We ran LAK on r²SCAN geometries on an O atom (bonded to 1 In, 1 Ga and 1 Zn; 3.13 Å from the defect) at an O vacancy (charge +2; the missing O was bonded to 1 In and 3 Zn; nearest metals Zn at 2.1 Å, In at 2.2 Å, Zn at 2.7 Å, Zn at 2.8 Å and Ga at 3.3 Å) in InGaZnO₄ (amorphous, low density, 5.53 g/cm³) (remark: such values missed their lab check; a learned potential made the glass) and found that its oxygen-17 quadrupolar coupling C_Q is 5.43 MHz.